compound; symmetry; case; theory; remark; result
SnPbI₆; R3; uniaxially strained by -0.8% along [11-20]; rev-vdW-DF2; -; "hole mass (harmonic mean over directions) 0.909 m_e; energy relative to the unstrained cell 0.123 meV/atom; uniaxial stress, positive in tension -0.114 GPa"
KCoF₃ (potassium cobalt trifluoride); P4/mmm; under 6 GPa; DFT (LDA); -; net moment 0.00 μB per atom
Ga4Al2P5Sb; Cm; -; DFT-PBEsol; doubtful; mean electron mass 0.36 electron masses
ordered Sn₀.₃₇₅Ge₀.₆₂₅; Cm; +4.5% shear, axes [010] and [100]; GFN1-xTB (tight binding); -; "energy relative to the unstrained cell -5.267 meV/atom; shear stress 1.274 GPa"